Simulation summary

Task: estimate the PBE+D3(BJ) result for TiSn3S4Se4 (space group No. 156) ([0001] axis strained by +2%, remaining dimensions unchanged).
Answer: strain energy per atom 0.566 meV per atom and uniaxial stress (+ tensile, − compressive) 0.626 GPa

Task: estimate the PET-OMat-S (machine-learned potential) result for WVO4 (space group No. 14) (under biaxial strain of +1.6% in the (010) plane, other dimensions fixed).
Answer: strain energy per atom 8.266 meV per atom and ⟨σ∥⟩ (tension positive) 6.971 GPa

Q: What does optB88-vdW give for ZrNbN2 (space group No. 141) (under biaxial strain of +3% in the (001) plane, other dimensions fixed) (remark: doubtful: it includes the strain energy of another functional's geometry)?
A: The strain energy per atom is -9.708 meV per atom.

Task: estimate the MACE-MPA-0 (machine-learned potential) result for ordered W0.75Mo0.25B2 (space group No. 156) ([0001] axis strained uniaxially by +1.6%).
Answer: strain energy per atom 3.531 meV per atom and uniaxial stress (+ tensile, − compressive) 7.516 GPa

Q: What does MACE-MPA-0 (machine-learned potential) give for ordered Mg0.6Cd0.2Hg0.2S0.2Se0.8 (space group No. 6) ((001)-plane biaxial strain: -1.2%)?
A: The strain energy per atom is 2.118 meV per atom and the ⟨σ∥⟩ (tension positive) is -1.031 GPa.

Task: estimate the PBE+D3(BJ) result for InP (indium phosphide) ((001)-plane biaxial strain: -3%).
Answer: strain energy per atom 13.10 meV per atom and ⟨σ∥⟩ (tension positive) -2.801 GPa

Task: estimate the rigid-ion Morse (force field) result for TiGeO4 (space group No. 65) ((100)-plane biaxial strain: -1%).
Answer: strain energy per atom 3.441 meV per atom and ⟨σ∥⟩ (tension positive) -5.660 GPa

Q: What does DFT (r2SCAN) give for an ultrathin sheet of C (carbon) (+1.5% in-plane uniaxial strain perpendicular to the shortest lattice vector)?
A: The strain energy per atom is 6.006 meV per atom and the 2D uniaxial stress σ (positive in tension) is 5.238 N/m.

Q: What does MACE-MPA-0 (machine-learned potential) give for HfZr2Nb2N5 (space group R3m) (+1.6% biaxial strain in the (0001) plane, other dimensions held)?
A: The strain energy per atom is 10.40 meV per atom and the ⟨σ∥⟩ (tension positive) is 8.566 GPa.

Task: estimate the PET-OMat-S (machine-learned potential) result for Fe9Pt2Ge (space group Cmmm) (-0.5% uniaxial strain along [100]).
Answer: strain energy per atom 0.077 meV per atom and uniaxial stress (+ tensile, − compressive) -0.414 GPa

Q: What does PET-OMat-S (machine-learned potential) give for InGaCuO4 (space group R3m) (-1.5% uniaxial strain along [11-20])?
A: The strain energy per atom is 0.853 meV per atom and the uniaxial stress (+ tensile, − compressive) is -1.520 GPa.

Task: estimate the PET-MAD-S 1.6 (machine-learned potential) result for O3-sodium cobalt oxide ([0001] axis strained by -4.5%, remaining dimensions unchanged).
Answer: strain energy per atom 14.89 meV per atom and uniaxial stress (+ tensile, − compressive) -11.85 GPa

Q: What does DFT (PBE) give for B2 ruthenium monosilicide ([110] axis strained uniaxially by -1%)?
A: The strain energy per atom is 0.721 meV per atom and the uniaxial stress (+ tensile, − compressive) is -1.949 GPa.

Q: What does DFT (PBEsol) give for ordered CuAl0.5Ga0.5O2 (space group No. 44) ((001)-plane biaxial strain: -1%)?
A: The strain energy per atom is 3.121 meV per atom and the ⟨σ∥⟩ (tension positive) is -4.568 GPa.

Task: estimate the DFT (PBEsol) result for Li5NCl2 (space group No. 166) ([1-100] axis strained uniaxially by +0.75%).
Answer: strain energy per atom 0.178 meV per atom and uniaxial stress (+ tensile, − compressive) 0.564 GPa

Q: What does DFT (PBEsol) give for MgVAsO6 (space group No. 8) ([001] axis strained uniaxially by +1.5%)?
A: The strain energy per atom is 0.615 meV per atom and the uniaxial stress (+ tensile, − compressive) is 1.322 GPa.